Ga2Al3P4As (#44) | LDA | volume: 20 Å³/atom
SrMgSeTe (#160) | r2SCAN | volume: 29 Å³/atom